LiLa2FeO6 (R-3); r²SCAN+U; mean Bader basin volume (Li) 2.7 Å³; mean Bader basin volume (La) 17.1 Å³; mean Bader basin volume (Fe) 6.0 Å³; mean Bader basin volume (O) 11.7 Å³
Sc5Ni4Ge6 (Immm); r2SCAN meta-GGA; mean Bader basin volume (Sc) 11.3 Å³; mean Bader basin volume (Ni) 15.2 Å³; mean Bader basin volume (Ge) 20.8 Å³
PbSe (Cm); r²SCAN+rVV10; mean Bader basin volume (Pb) 27.1 Å³; mean Bader basin volume (Se) 32.4 Å³
PdCu2Zn6 (P-62m); r2SCAN meta-GGA; mean Bader basin volume (Pd) 16.8 Å³; mean Bader basin volume (Cu) 13.5 Å³; mean Bader basin volume (Zn) 12.9 Å³
Mg6Bi3Sb (Cmc21); r²SCAN+rVV10; mean Bader basin volume (Mg) 8.7 Å³; mean Bader basin volume (Bi) 61.2 Å³; mean Bader basin volume (Sb) 58.0 Å³
Y6GaP2S3 (C2/m); r2SCAN meta-GGA; mean Bader basin volume (Y) 15.5 Å³; mean Bader basin volume (Ga) 32.4 Å³; mean Bader basin volume (P) 30.2 Å³; mean Bader basin volume (S) 28.4 Å³
BaBeUS4 (P21/m); r2SCAN meta-GGA; mean Bader basin volume (Ba) 26.5 Å³; mean Bader basin volume (Be) 1.9 Å³; mean Bader basin volume (U) 19.4 Å³; mean Bader basin volume (S) 28.2 Å³
SnSbTe2 (P4/mmm); r²SCAN+rVV10; mean Bader basin volume (Sn) 25.6 Å³; mean Bader basin volume (Sb) 29.1 Å³; mean Bader basin volume (Te) 35.0 Å³
FrAuI2Cl (I4/mmm); r²SCAN+rVV10; mean Bader basin volume (Fr) 44.6 Å³; mean Bader basin volume (Au) 22.7 Å³; mean Bader basin volume (I) 43.7 Å³; mean Bader basin volume (Cl) 33.1 Å³
VFe9Al2 (P4/mmm); r2SCAN meta-GGA; mean Bader basin volume (V) 10.6 Å³; mean Bader basin volume (Fe) 13.4 Å³; mean Bader basin volume (Al) 7.0 Å³
ordered Mg0.25Hg0.75Te (P-43m); r²SCAN+rVV10; mean Bader basin volume (Mg) 7.7 Å³; mean Bader basin volume (Hg) 29.8 Å³; mean Bader basin volume (Te) 44.5 Å³
CsBe4(BO3)3 (Pnma); r2SCAN meta-GGA; mean Bader basin volume (Cs) 33.6 Å³; mean Bader basin volume (Be) 1.4 Å³; mean Bader basin volume (B) 1.6 Å³; mean Bader basin volume (O) 15.2 Å³
(NH4)2VO(P2O7) (P4bm); r²SCAN+U+rVV10; mean Bader basin volume (N) 14.8 Å³; mean Bader basin volume (H) 2.5 Å³; mean Bader basin volume (V) 8.3 Å³; mean Bader basin volume (P) 2.9 Å³; mean Bader basin volume (O) 16.3 Å³
YTiFe10 (Pmmm); r2SCAN meta-GGA; mean Bader basin volume (Y) 14.7 Å³; mean Bader basin volume (Ti) 12.0 Å³; mean Bader basin volume (Fe) 14.3 Å³
Cu3AsS4 (P-43m); r2SCAN meta-GGA; mean Bader basin volume (Cu) 13.3 Å³; mean Bader basin volume (As) 16.4 Å³; mean Bader basin volume (S) 22.3 Å³
SrRh6GeSb3 (P-6m2); r2SCAN meta-GGA; mean Bader basin volume (Sr) 17.0 Å³; mean Bader basin volume (Rh) 17.7 Å³; mean Bader basin volume (Ge) 12.4 Å³; mean Bader basin volume (Sb) 19.6 Å³